According to r²SCAN, InAl7N8 (Cm) has a mass-specific heat capacity at 300 K of 0.607 kJ/(kg K).
According to r²SCAN, Ga3AlO6 (P-1) has a mass-specific heat capacity at 300 K of 0.537 kJ/(kg K).